Crystal  Case  Theory  Remark  Result
Ge2H6 adsorbed on the bare (111) facet of Cu  associative (non-dissociative) adsorption at 1.14 nm⁻²  r2SCAN+rVV10  this method missed its lab check; partly dissociated, with a bond stretched by over 18%; at best metastable, as a reacted form is lower in r2SCAN+rVV10  adsorption energy, negative when adsorption is favourable -1.29 eV
EtCpH adsorbed on Si-terminated CoSi2(111)  EtCpH: 1-ethylcyclopentadiene  r2SCAN+rVV10//rev-vdW-DF2  the same calculation in rev-vdW-DF2 missed its lab check  surface binding energy of the adsorbate, Eb (negative if bound) -1.48 eV; formation energy w.r.t. CH4(g) + H2(g) 6.55 eV
AlCl3* on Mo(111)  -  rev-vdW-DF2  this method missed its lab check  surface binding energy of the adsorbate, Eb (negative if bound) -3.92 eV; formation energy relative to Al(s), HCl(g) and H2(g) -6.93 eV
AlH(CH3)2 on Al-terminated RuAl(100)  -  rev-vdW-DF2  this method missed its lab check  surface binding energy of the adsorbate, Eb (negative if bound) -1.99 eV; formation energy relative to Al(s), CH4(g) and H2(g) -0.20 eV
CH2NH adsorbed on C49 TiSi2(021) with Si termination (a < c < b setting)  -  r2SCAN+rVV10//rev-vdW-DF2  the same calculation in rev-vdW-DF2 missed its lab check; the surface itself rearranges  surface binding energy of the adsorbate, Eb (negative if bound) -2.12 eV; energy of formation from CH4(g), NH3(g) and H2(g) 0.56 eV
N2H4 adsorbate on the (101) surface of α-cristobalite SiO2 with a single silanol coverage of 4.9 per nm²  associative (non-dissociative) adsorption at 0.61 nm⁻²  rev-vdW-DF2//r2SCAN+rVV10  the same calculation in r2SCAN+rVV10 missed its lab check  adsorption energy, negative when adsorption is favourable -0.90 eV
SiCl4 on the silicon-terminated PtSi(011) surface, Miller index referred to axes b < a < c  -  optB88-vdW//rev-vdW-DF2  the same calculation in rev-vdW-DF2 missed its lab check  surface binding energy of the adsorbate, Eb (negative if bound) -0.51 eV; energy of formation from HCl(g), SiH4(g) and H2(g) -3.77 eV
SiMe3(NMe2) adsorbed on Si(100)-(2×1), with one OH and one H on each dimer, and every OH on the same side of the row  associative (non-dissociative) adsorption at 0.85 nm⁻²  r2SCAN+rVV10  not checked against measurements  adsorption energy, negative when adsorption is favourable -0.82 eV
atomic N adsorbed on bare monoclinic HfO2(-111)  0.76 adsorbates per nm²  RPBE-D3//r2SCAN+rVV10  not checked against measurements; a bond of the surface opens  adsorption energy, negative when adsorption is favourable -2.12 eV; adsorption energy with respect to 1/2 N2(g) 2.94 eV
adsorbed Mo(CO)6 on a bare monoclinic ZrO2 (-111) surface  associative (non-dissociative) adsorption at 0.75 nm⁻²  RPA@PBEsol//r2SCAN+rVV10  not checked against measurements  adsorption energy, negative when adsorption is favourable -0.92 eV
acetic acid adsorbed on bare Si0.5Ge0.5(100), with buckled dimers (p(2×2))  associative (non-dissociative) adsorption at 0.82 nm⁻²  ωB97M-V//r2SCAN+rVV10  the same calculation in r2SCAN+rVV10 missed its lab check; one random arrangement of the alloy  adsorption energy, negative when adsorption is favourable -1.44 eV
SF6 adsorbed on hydroxylated anatase TiO2(001), with 4.7 terminal OH per nm²  coverage 0.78 per nm², intact  HSE06-D3//r2SCAN+rVV10  not checked against measurements; the real surface's reconstruction is left out  adsorption energy, negative when adsorption is favourable -0.31 eV
EtSH adsorbed on β-Si3N4(0001) with 6.0 F and 6.0 NH per nm²  associative (non-dissociative) adsorption at 0.67 nm⁻²  RPA+rSE@PBEsol//r2SCAN+rVV10  not checked against measurements  adsorption energy, negative when adsorption is favourable -0.43 eV
acetylacetone (enol) adsorbed on hydroxylated wurtzite ZnO(0001), with 5.6 bridging OH per nm²  associative (non-dissociative) adsorption at 0.92 nm⁻²  RPBE-D3//r2SCAN+rVV10  not checked against measurements; the slab has an unscreened polarization field; at best metastable, as a reacted form is lower in r2SCAN+rVV10; a bond of the surface opens  adsorption energy, negative when adsorption is favourable -1.27 eV
CH2CHCHCH2* on Ru(0001)  -  RPBE//rev-vdW-DF2  the same calculation in rev-vdW-DF2 missed its lab check  surface binding energy of the adsorbate, Eb (negative if bound) -1.01 eV; formation energy w.r.t. CH4(g) + H2(g) 4.06 eV
AlHCl2* on Rh(111)  -  optB88-vdW//rev-vdW-DF2  the same calculation in rev-vdW-DF2 missed its lab check  surface binding energy of the adsorbate, Eb (negative if bound) -2.80 eV; formation energy relative to Al(s), HCl(g) and H2(g) -4.71 eV